| crystal | symmetry | case | theory | result |
|---|---|---|---|---|
| Mn5ZnGa4 | P4/mmm, #123 | (101) facet, slab thickness = 7.9 Å | HSE06 | magnetic moment 2.03 μB per atom |
| IrRh2Co2Ni3 | Fmmm, #69 | - | PBEsol | formation energy 0.05 eV per atom |